InRu₃Sc₄ (space group P4/mmm) was studied in r2SCAN+rVV10 (remark: doubtful: it includes the strain energy of another functional's geometry), where its enthalpy of formation equals -0.59 eV atom⁻¹.
Within vdW-DF-cx, N₃NbTaTi (space group Amm2) (remark: doubtful: it includes the strain energy of another functional's geometry) is found to have an enthalpy of formation of -1.66 eV atom⁻¹.
Within RPA@r2SCAN, Al₂As₂B₂NP (space group P1) is found to have an enthalpy of formation of -0.38 eV atom⁻¹.
O₈PdPtRu₂ (space group Immm) was studied in optB86b-vdW (remark: doubtful: it includes the strain energy of another functional's geometry), where its enthalpy of formation equals -0.95 eV atom⁻¹.
Within r2SCAN meta-GGA, CaGe₂Ir₂ (space group I4/mmm) is found to have an enthalpy of formation of -0.52 eV atom⁻¹.
Within r2SCAN-L, Zr2InB2 (space group Cmmm) is found to have an enthalpy of formation of -0.67 eV atom⁻¹.
LiCaZnF6 (space group P312) was studied in PET-MAD-S 1.6 (machine-learned potential), where its enthalpy of formation equals -2.96 eV atom⁻¹.
Within GGA-PBEsol, Tl3IBr2 (space group Immm) is found to have an enthalpy of formation of -0.83 eV atom⁻¹.
Co₂MgTa (space group P4/mmm) was studied in MACE-MPA-0 (machine-learned potential), where its enthalpy of formation equals -0.15 eV atom⁻¹.
Within HSE06 hybrid DFT, Al₃Au₂Cu (space group P-3m1) is found to have an enthalpy of formation of -0.24 eV atom⁻¹.
IrTe₂Tl (space group P-3m1) was studied in RPA@r2SCAN, where its enthalpy of formation equals -0.29 eV atom⁻¹.
Within MACE-MPA-0 (machine-learned potential), Ag₃NaS₄Zr (space group P-43m) is found to have an enthalpy of formation of -0.75 eV atom⁻¹.